First-principles data

Compound, Symmetry, Theory, Average Sn-site bond length (12 nearest neighbors) [Å]
CoNiSn2, P21/m, r2SCAN, 2.936
Ag2Sn5, C2/m, PBEsol, 3.265
ordered Mn8Sn0.5Ge0.5, C2/m, r2SCAN, 2.659
TiAu6Sn, C2/m, r2SCAN, 3.000